Formula & Symmetry & Case & Method & Remark & Result \\
\hline
Au$_{3}$InSbBi & P2$_{1}$/m & neutral missing Bi atom, 24-atom cell & HSE03 & - & density of states within about 0.4 eV of the Fermi level 0.360 states/eV per atom \\
HfCoNi$_{4}$ & F$\bar{4}$3m & - & DFT-r2SCAN & - & density of states within about 0.4 eV of the Fermi level 0.804 states/eV per atom; spin polarisation near the Fermi level -39.61 %; largest spin moment on one atom 1.769 μB \\
Sc$_{4}$AuCu$_{2}$Ga & R$\bar{3}$m & - & DFT-PBEsol & - & density of states within about 0.4 eV of the Fermi level 0.766 states/eV per atom \\
NiPt & C2/m & substitutional Zn on the Ni site (next to 4 Ni and 8 Pt), 1 in 16 & r2SCAN+rVV10 & - & density of states within about 0.4 eV of the Fermi level 0.958 states/eV per atom; spin polarisation near the Fermi level -50.04 %; net spin moment of the cell 17.17 μB; largest spin moment on one atom 1.024 μB \\
PdGa$_{4}$Al & I4/mcm & substitutional Cd on the Al site, 25% Cd & rVV10 & doubtful & density of states within about 0.4 eV of the Fermi level 0.332 states/eV per atom \\
TaFe4Cd & F-43m & - & vdW-DF-cx & - & density of states within about 0.4 eV of the Fermi level 0.829 states/eV per atom; spin polarisation near the Fermi level -9.49 %; largest spin moment on one atom 1.612 μB \\
VPd$_{3}$ & Pm$\bar{3}$m & - & DFT-HSE06 & not the ground state & density of states within about 0.4 eV of the Fermi level 0.476 states/eV per atom; spin polarisation near the Fermi level 16.55 %; largest spin moment on one atom 2.038 μB \\
BaCaPtAl & R3m & - & DFT-PBEsol & - & density of states within about 0.4 eV of the Fermi level 0.897 states/eV per atom \\
SrAgCuGe$_{2}$ & I$\bar{4}$m2 & substitutional Al on the Ge site, 10% Al & r2SCAN+SOC & - & density of states within about 0.4 eV of the Fermi level 0.328 states/eV per atom \\
Ca3Cu4 & R-3 & Au substituting for Cu (site 1 of 3), 1 in 16 & DFT-HSE06 & - & density of states within about 0.4 eV of the Fermi level 0.370 states/eV per atom \\
Ag$_{4}$Cu$_{4}$PO$_{5}$ & C2 & far pair & DFT-r2SCAN & doubtful: the cells may be in different spin or electronic states, so their differences needn't come from the stated change & density of states within about 0.4 eV of the Fermi level 0.282 states/eV per atom; interaction energy of the pair (negative for attraction) -0.723 eV \\
Sr$_{4}$AuZn$_{3}$ & Pmm2 & - & OFR2 & - & density of states within about 0.4 eV of the Fermi level 0.796 states/eV per atom \\